KNiPO4·3H2O [P3] was studied in r2SCAN+U+rVV10, where its heat of formation equals -1.56 eV atom⁻¹.
Within r2SCAN+rVV10, ThIrI [P4/nmm] is found to have a heat of formation of -1.07 eV atom⁻¹.
Within DFT (r2SCAN), RbPdAuCl4 [C2/c] is found to have a heat of formation of -1.03 eV atom⁻¹.
Within DFT (r2SCAN), Lu3Cu4Si4 [Immm] is found to have a heat of formation of -0.66 eV atom⁻¹.
Within DFT (r2SCAN), LuScCo4Al2 [P4/mmm] is found to have a heat of formation of -0.35 eV atom⁻¹.
Within r2SCAN+rVV10, KMn4AsSe3 [I4mm] is found to have a heat of formation of -0.84 eV atom⁻¹.
KReO2(CN)2 [P4/mmm] was studied in DFT (r2SCAN), where its heat of formation equals -0.70 eV atom⁻¹.
CuZr3S6 [Cm] was studied in DFT (r2SCAN), where its heat of formation equals -1.58 eV atom⁻¹.
As measured, MnS2 (Pa-3) has a formation enthalpy of -223.9 kJ/mol, or -0.7735 eV/atom (298 K). Within DFT-PBE, manganese disulfide [P-4m2] is found to have a heat of formation of -0.26 eV atom⁻¹.
Within DFT (r2SCAN), YbSn [P4/mmm] is found to have a heat of formation of -0.72 eV atom⁻¹.
Within DFT (r2SCAN), RbAgPO4 [Pccm] is found to have a heat of formation of -1.77 eV atom⁻¹.
Zr5CuGe3 [P63/mcm] was studied in DFT (r2SCAN), where its heat of formation equals -0.74 eV atom⁻¹.